Computed values

r²SCAN+rVV10 run on bare p(2×2) reconstruction of Ge(100), dimers buckled, reaction SiH2Cl2 → SiH2Cl* + Cl* (dissociative adsorption), 1.28 nm² cell finished: Si-Ge distance at the transition state (a bond that the reaction forms) = 2.79 Å, Cl-Ge distance at the transition state (a bond that the reaction forms) = 2.55 Å, Si-Cl distance at the transition state (a bond that the reaction breaks) = 2.23 Å, lower bound on the transition state's imaginary frequency = 95 cm-1